SnPt5P(113) surface (space group P4/mmm) by r²SCAN → vacuum work function 5.20 eV
TiTc (space group Pm-3m), (110) surface by r²SCAN → vacuum work function 4.55 eV
AlNbHf2(111) surface (space group Cmcm) by r²SCAN → vacuum work function 3.68 eV
ordered Hf0.25Ti0.75(0001) surface (space group P6_3/mmc) by r²SCAN → vacuum work function 4.43 eV